DFT results

According to DFT (PBEsol), the band of the wag of CH2 bonded to C and N (mixed with the twist of CH2 bonded to C and N; 2 modes per cell) at the reacting site after the step O-SiMe3* + SiH2(NEt2)2 → O-SiH2(NEt2)* + SiMe3(NEt2) (earlier: SiMe3(NMe2) binds at O-H and loses NMe2 as HNMe2) on α-cristobalite SiO2(101) with 4.9 single silanols per nm² (1.6 nm² cell) (remark: not checked against measurements; the product may have lower forms) has an infrared intensity (per cell, field normal to the surface) of 5.0 km/mol.